{"formula": "CsCl-type RhIn", "sg": "#221", "case": "Ta-on-Rh substitution (Ta_Rh), 1 out of 16", "xc": "r2SCAN", "energy of substitution [eV]": 2.62}
{"formula": "Cd₄Zn₂STe₅", "sg": "#1", "case": "Ga-on-Zn substitution (Ga_Zn) (site 1 of 2), 1 out of 6", "xc": "r²SCAN+SOC", "remark": "doubtful: it includes the strain energy of another functional's geometry", "energy of substitution [eV]": 1.17}